Calculated properties

r2SCAN predicts that orthorhombic NiTb₃Si₂(100) [#62] (outermost layer Si, subsurface Tb) has a work function φ of 3.46 eV.
r2SCAN gives cubic CmPt₂(311) [#227] (outermost layer Pt, subsurface Cm) a work function φ of 4.06 eV.
r2SCAN gives tetragonal Ni₄ZrSc₅(001) [#123] (outermost layer Sc, subsurface Ni, Sc, Ni, Sc, Ni, Sc and Ni) a work function φ of 3.51 eV.
r2SCAN predicts that monoclinic Nb₈La₃O₂₄(001) [#12] (outermost layer half a plane of O, subsurface 4 Nb) has a work function φ of 5.43 eV.
r2SCAN gives tetragonal Au₄Ti(101) [#87] (outermost layer Au, subsurface Ti) a work function φ of 4.68 eV.
r2SCAN predicts that hexagonal NbSnS₂(10-11) [#194] (outermost layer half a plane of S, subsurface S and Nb) has a work function φ of 4.44 eV.
r2SCAN predicts that orthorhombic Cu₃AsSe₂S₂(100) [#42] (outermost layer Cu₂S₂, subsurface CuAsSe₂) has a work function φ of 5.55 eV.
r2SCAN predicts that cubic La₂₁Mn₈C₁₂Bi₇(111) [#225] (outermost layer Mn, subsurface 3 C) has a work function φ of 2.92 eV.